First-principles data

r²SCAN+rVV10 run on bare Cu(111), RuO4 adsorbed on a full inhibitor layer of acetylacetone (enol) (bound by Hacac → C5H7O2* + ½ H2; 2.7 per nm²), less one molecule per cell,, 1.48 nm² cell (remark: the inhibitors move aside, over an unknown barrier) finished: d_min(O_molecule–Cu_surface) = 1.97 Å, z-position of the precursor Ru relative to the top heavy atom of the undisturbed layer = -1.1 Å, Bader net charge of the adsorbate = -2.13 e